- Ni3GeV4O16 (space group P2/m): r²SCAN+U B0 101 GPa
- Ba4Zr4Al14Te (space group P2/m): PBEsol net magnetization 0.00 μB per atom